Mg₃MoO₆ [R3, rhombohedral] by hybrid DFT (HSE06) => band strength A of the most intense infrared absorption with the HSE06 hybrid functional 1600 km/mol per formula unit, summed intensity of all IR-active modes per unit volume with the HSE06 hybrid functional 96.78 km/mol per Å³, HSE06 IR intensity ratio I_max/ΣI 16 %, HSE06 maximum zone-center phonon frequency without the non-analytical term correction 820 1/cm